Simulation summary

| compound | space group | system | theory | remark | result | expt. |
|---|---|---|---|---|---|---|
| MoRe$_{2}$Ti | Fm$\bar{3}$m | - | r2SCAN meta-GGA | - | bulk modulus K 291 GPa | - |
| LiCo2Ni6Ga9As2 | P2/m | (110) surface, no spin | GGA-PBEsol | - | work function 4.18 eV | - |
| Ba$_{6}$CaNi$_{2}$O$_{18}$W$_{3}$ | I4/m | - | r2SCAN meta-GGA | - | ΔH$_{f}$ -2.76 eV atom⁻¹ | - |
| Ga$_{4}$Gd$_{12}$O$_{23}$ | Pm | - | HSE06 hybrid DFT | - | calculated band gap with SOC 3.50 eV | - |
| HgScIO6 | P312 | - | r2SCAN+rVV10 | - | G 27 GPa; tensile modulus 74 GPa | - |
| Ba$_{2}$H$_{4}$Pd | P2$_{1}$/m | - | r2SCAN+rVV10 | - | bulk modulus K 31 GPa | - |
| CaNdAlO4 | Cmcm | - | HSE06 hybrid DFT | 4f levels left out | calculated smallest direct band-gap energy E$_{g}$,dir 4.69 eV | - |
| Os$_{3}$SiTi$_{2}$ | P6$_{3}$/mmc | - | r2SCAN meta-GGA | - | magnetization M 0.00 μ_B/atom | - |
| AuCaCoPt$_{4}$Sn | P4/mmm | (112) facet | r2SCAN meta-GGA | on (112), with the saddle 0.14 eV below the gas | r²SCAN barrier height E$_{b}$ for dissociative chemisorption of gaseous H$_{2}$O 0.00 eV | - |
| YPd | Pnma | elements: metals | r2SCAN meta-GGA | another defect is cheaper | energy cost of the most favourable interchange of two atoms of different species 4.68 eV | - |
| F$_{7}$GaPd | Cmcm | (010) facet | r2SCAN+rVV10 | - | electron affinity at the semilocal level 8.83 eV; depth of the valence band maximum below the vacuum level in semilocal DFT 9.86 eV | - |
| tungsten disilicide | Fddd | - | r2SCAN meta-GGA | - | bulk modulus K 236 GPa | WSi2 (I4/mmm): bulk modulus = 222 GPa |